First-principles data

PBEsol+D3(BJ) run on orthorhombic LiHTe (space group Pmc2₁, orthorhombic) finished: calculated energy gap = 1.9 eV
HISS+SOC run on monoclinic In₂HfSe₃ (space group P2₁/m, monoclinic), isolated sheet, 2-layer stack finished: calculated energy gap = 0.9 eV
optB88-vdW run on (0001)-oriented rhombohedral TaNi₃ surface (space group R-3m, rhombohedral), t_film = 19.2 Å finished: calculated energy gap = 0.0 eV
DFT-HSE06 run on (100)-oriented monoclinic Zr₄Zn₂S surface (space group C2/m, monoclinic), t_film = 8.9 Å finished: calculated energy gap = 0.0 eV